Within transition-state theory on ωB97M(2)//PBE0-D3(BJ), the gas-phase reaction SnH3(SH) → SnH2 + H2S (remark: not checked against measurements) is found to have a log10 of the high-pressure rate constant in s⁻¹ (200 °C) of -8.3, a log10 of the high-pressure rate constant in s⁻¹ (300 °C) of -4.5 and a log10 of the high-pressure rate constant in s⁻¹ (400 °C) of -1.8.
Within transition-state theory on ωB97M-V, the gas-phase reaction BH2(OMe) → BH3 + HCHO (remark: not checked against measurements; the saddle lies below the separated products) is found to have a log10 of the high-pressure rate constant in s⁻¹ (200 °C) of -12.4, a log10 of the high-pressure rate constant in s⁻¹ (300 °C) of -7.8 and a log10 of the high-pressure rate constant in s⁻¹ (400 °C) of -4.5.
Within transition-state theory on ωB97M(2)//PBE0-D3(BJ), the gas-phase reaction GeH3I → GeH2 + HI (remark: not checked against measurements; the saddle lies below the separated products) is found to have a log10 of the high-pressure rate constant in s⁻¹ (200 °C) of -8.9, a log10 of the high-pressure rate constant in s⁻¹ (300 °C) of -4.8 and a log10 of the high-pressure rate constant in s⁻¹ (400 °C) of -1.8.
the gas-phase reaction GaEtCl2 → GaHCl2 + C2H4 was studied in transition-state theory on CCSD(T)//PBE0-D3(BJ) (remark: not checked against measurements), where its log10 of the high-pressure rate constant in s⁻¹ (200 °C) equals -9.7, its log10 of the high-pressure rate constant in s⁻¹ (300 °C) equals -5.7 and its log10 of the high-pressure rate constant in s⁻¹ (400 °C) equals -3.0.
the gas-phase reaction Hf(iBu)Cl3 → HfHCl3 + Me2C=CH2 was studied in transition-state theory on ωB97M-V//PBE0-D3(BJ) (remark: not checked against measurements; the saddle lies below the separated products), where its log10 of the high-pressure rate constant in s⁻¹ (200 °C) equals 1.3, its log10 of the high-pressure rate constant in s⁻¹ (300 °C) equals 3.4 and its log10 of the high-pressure rate constant in s⁻¹ (400 °C) equals 4.9.
Within transition-state theory on PBE0-D3(BJ)//ωB97M-V, the gas-phase reaction SiH2I2 → SiHI + HI (remark: not checked against measurements; the saddle lies below the separated products) is found to have a log10 of the high-pressure rate constant in s⁻¹ (200 °C) of -11.3, a log10 of the high-pressure rate constant in s⁻¹ (300 °C) of -6.6 and a log10 of the high-pressure rate constant in s⁻¹ (400 °C) of -3.5.
the gas-phase reaction Ta(tBu)F4 → TaHF4 + Me2C=CH2 was studied in transition-state theory on ωB97M(2)//PBE0-D3(BJ) (remark: not checked against measurements), where its log10 of the high-pressure rate constant in s⁻¹ (200 °C) equals -2.7, its log10 of the high-pressure rate constant in s⁻¹ (300 °C) equals 0.0 and its log10 of the high-pressure rate constant in s⁻¹ (400 °C) equals 1.9.
the gas-phase reaction In(iBu)3 → InH(iBu)2 + Me2C=CH2 was studied in transition-state theory on ωB97M(2)//PBE0-D3(BJ) (remark: not checked against measurements), where its log10 of the high-pressure rate constant in s⁻¹ (200 °C) equals -1.7, its log10 of the high-pressure rate constant in s⁻¹ (300 °C) equals 0.8 and its log10 of the high-pressure rate constant in s⁻¹ (400 °C) equals 2.6.